Simulation summary

With HSE06 ΔSCF on r2SCAN+rVV10 geometries, we obtain for a Br atom (bonded to H, and to Al of the surface) of intact adsorbed HBr on pristine AlN(10-10) (at a coverage of 1.08/nm²) (remark: its lab check passed, but had no case like this; at best metastable, as a reacted form is lower) a Br 3d5/2 BE (vs. E_vac of the adsorbate-free surface, one-point calibration to experiment) of 76.87 eV.
With PBEsol, we obtain for Ir(111) with a 1 ML pseudomorphic Ru cap (remark: the added element's arrangement is assumed) a work function Φ of 5.30 eV.
Calculations on the reaction 1/2 H2(g) → H(surface) on H-terminated Si(110) (one H per top Si atom) with 3.2 H per nm² additionally adsorbed (1.25 nm² slab cell) with rev-vdW-DF2//r2SCAN+rVV10 (remark: r2SCAN+rVV10 missed its lab check on metals; a rebuilt layer, which a real surface needn't reach) yield a mean ΔE_rxn from zero up to this coverage of 0.10 eV and an interval-averaged reaction energy (coverage from 1.6/nm² to the current coverage) of -0.01 eV.
Calculations on CH3NCCH2 adsorbed on Al/Ni-terminated NiAl(110) with rev-vdW-DF2 (remark: this method missed its lab check on binding energies) yield a harmonic Gibbs free energy of adsorption at 10 Pa and 200 °C of -0.46 eV, a harmonic Gibbs free energy of adsorption at 10 Pa and 300 °C of -0.16 eV and a harmonic Gibbs free energy of adsorption at 10 Pa and 400 °C of 0.13 eV.